crystal & space group & system & theory & EA [eV] \\
\hline
PtP2O7 & P21/c & (11-1) surface, ending in O over O (out of 3 O), O, P, PO2, O, 2 O (out of 3 O) and O, from the bulk band edges & r2SCAN & 7.7 \\
neighborite (NaMgF$_3$) & - & (001) surface, top layer 2 F, then F, from the bulk band edges & r2SCAN & 1.0 \\
AgVP2O7 & P21/c & (100) surface, ending in O over O and P, from the bulk band edges & HSE06 & 4.0 \\
La$_2$O$_2$(CN$_2$) & P$\bar{3}$m1 & (10$\bar{1}$0) surface, top layer a half-occupied layer of CN$_2$, then LaO, from the bulk band edges & r2SCAN & 1.6 \\
LiSbF$_4$ (100) & P2$_1$3 & top layer F, then F, Sb and Li, from the bulk band edges & r2SCAN & 1.7 \\
wurtz-kesterite Ag$_2$FeSiS$_4$ (011) & - & top layer a half-occupied layer of Ag, then Ag and S, from the bulk band edges & r2SCAN & 4.3 \\
CdZnS2 & Cm & (010) surface, ending in CdZnS2 over CdZnS2, from the bulk band edges & HSE06 & 4.1 \\
Bi2SnTe4 & R-3m & (0001) surface, ending in Te over Bi, from the bulk band edges & r2SCAN+rVV10 & 4.3 \\